First-principles data

- Au1 Bi3 Ni1 (P21/m, no. 11): r2SCAN shortest distance from Ni to its first shell of neighbours 2.601 Å, longest distance from Ni to its first shell of neighbours 2.865 Å